Within LAK on r2SCAN geometries, an O atom (bonded to 2 In, 1 Ga and 1 Zn; 2.53 Å from the defect) at an O vacancy holding two H (charge +2; as one H on metal and a hydroxyl; the missing O was bonded to 2 In and 2 Ga; nearest metals Ga at 1.8 Å, In at 2.0 Å, Ga at 2.4 Å, In at 2.6 Å and In at 3.7 Å) in a-InGaZnO₄ (cooling rate 270 K/ps) (remark: such values missed their lab check; a learned potential made the glass) is found to have a ¹⁷O C_Q of 4.04 MHz.